DFT results

| formula | symmetry | system | method | remark | result |
|---|---|---|---|---|---|
| Hf$_{2}$P$_{2}$TeSe | Imm2 | - | PET-OMat-S (machine-learned potential) | without LO-TO splitting | highest Γ-point phonon frequency 303 cm⁻¹ |
| MoVS2Se2 | P3m1 | at 2 GPa | optB86b-vdW | - | average volume per atom 18.1 Å³ per atom |
| ScHf$_{3}$C$_{2}$S$_{2}$ | P3m1 | - | DFT-r2SCAN | - | density of states within about 0.2 eV of the Fermi energy 0.327 states/eV per atom |
| IrRh$_{2}$P$_{3}$I$_{5}$Cl | Cm | - | r2SCAN+D3(BJ) | - | mean interatomic distance between rhodium and its 6 nearest neighbouring atoms 2.539 Å; mean interatomic distance between iridium and its 6 nearest neighbouring atoms 2.522 Å |
| MgHg$_{4}$SeTe$_{4}$ | R3m | - | DFT-PBEsol | - | formation enthalpy -0.30 eV/atom |
| Sr$_{2}$SeH$_{2}$ | I4/mmm | - | r2SCAN+D3(BJ) | without LO-TO splitting | highest Γ-point phonon frequency 974 cm⁻¹ |
| Cd$_{3}$Zn$_{2}$SeTe$_{4}$ | I$\bar{4}$m2 | - | DFT-r2SCAN | - | directionally averaged hole effective mass (harmonic mean) 0.226 m0 |
| intermetallic TaNbFe | Imma | - | DFT-r2SCAN | - | cell parameter a 5.223 Å; cell length b 5.341 Å; c lattice constant 6.681 Å; ρ 11.75 g cm⁻³; ⟨d$_{NN}$⟩ 2.588 Å |
| yttrium rhodium cobalt phosphide YRhCoP$_{2}$ | I$\bar{4}$m2 | on the lattice of CaRhCoP2 | MS-PBEl | - | density of states within about 0.2 eV of the Fermi energy 0.333 states/eV per atom; spin polarisation of the electronic states near the Fermi level 13.28 %; highest spin magnetic moment among all atomic sites 1.167 μ_B |
| AlB2N3 | P63mc | at 8 GPa | DFT (LDA) | - | average volume per atom 7.0 Å³ per atom |
| NaLaSSe | R3m | - | PET-OMat-S (machine-learned potential) | - | c$_{44}$ 16.07 GPa; Poisson's ratio (Hill) 0.256; longitudinal wave velocity of the polycrystalline aggregate 3.849 km/s; polycrystalline shear wave velocity 2.206 km/s; Θ$_{D}$ (elastic) 242.1 K |
| BaSr2As2 | P-3m1 | - | DFT-PBEsol | - | bulk modulus B$_{0}$ 31 GPa |
| HfNi5 | Cmmm | - | DFT-PBEsol | without LO-TO splitting | highest Γ-point phonon frequency 269 cm⁻¹ |
| MgIrRhAl | F-43m | - | MACE-MPA-0 (machine-learned potential) | - | G$_{Hill}$ 94.91 GPa; VRH-averaged elastic modulus E 240.7 GPa; c$_{11}$ 289.6 GPa; c$_{12}$ 114.6 GPa; c$_{44}$ 100.2 GPa; Poisson's ratio (Hill) 0.268 |
| Hg$_{7}$S$_{5}$Te$_{2}$ | R3m | - | PET-MAD-S 1.6 (machine-learned potential) | - | c$_{44}$ 11.01 GPa; Poisson's ratio (Hill) 0.370; longitudinal wave velocity of the polycrystalline aggregate 2.951 km/s; polycrystalline shear wave velocity 1.341 km/s; Θ$_{D}$ (elastic) 147.2 K |
| intermetallic AlLa$_{2}$Y | P4mm | - | DFT-r2SCAN | - | ρ 5.249 g cm⁻³; ⟨d$_{NN}$⟩ 3.291 Å; cell parameter a 3.612 Å; c lattice constant 9.549 Å; average distance from the Al site to its 12 nearest neighbors 3.342 Å |
| GePbN2O | Cm | - | DFT-r2SCAN | - | average volume per atom 16.8 Å³ per atom |
| barium tin arsenide BaSnAs | P2$_{1}$/m | - | r2SCAN+SOC | - | formation enthalpy -0.75 eV/atom |
| RbNaPH | P3m1 | - | DFT-r2SCAN | - | average volume per atom 24.9 Å³ per atom |
| gold copper tin antimonide Au$_{2}$Cu$_{2}$SnSb | I4mm | -1% biaxial strain in the (001) plane | DFT-HSE06 | - | average volume per atom 18.4 Å³ per atom |
| CdZn$_{3}$SSe$_{3}$ | Cm | - | DFT-HSE06 | - | ρ 5.069 g cm⁻³; ⟨d$_{NN}$⟩ 2.437 Å; cell parameter a 13.47 Å; cell length b 4.044 Å; c lattice constant 7.055 Å; β angle of the conventional unit cell 100.1 deg |
| InGa$_{4}$P$_{2}$As$_{3}$ | R3m | +1.2% biaxial strain in the (0001) plane | DFT-r2SCAN | without LO-TO splitting | highest Γ-point phonon frequency 370 cm⁻¹ |
| Cd2SnO4 | Pbam | +2.25% uniaxial strain along [001], other dimensions held | PET-MAD-S 1.6+D3(BJ) (machine-learned potential) | - | energy difference ΔE with respect to the unstrained lattice 5.319 meV atom⁻¹; uniaxial stress σ (positive in tension) 5.889 GPa |
| RhPdZnAl | P4mm | at 3 GPa | DFT-r2SCAN | - | frequency of the lowest Γ-point optical mode (negative values denote imaginary frequencies) 128.9 cm⁻¹ |